DFT results

We ran CHGNet 0.3.0 (machine-learned potential) on Bi2LuAlO6 [P4/mmm] and found that its V/N is 13.1 Å³/atom.

We ran DFT (PBEsol) on Al$_3$PdNiNd [P6$_3$/mmc, hexagonal] ((0001) biaxial strain, ε = -1.5%) and found that its largest single-site spin moment (m$_{max}$) is 2.995 Bohr magnetons and its half-trace of the in-plane stress tensor (compression negative) is -3.222 GPa.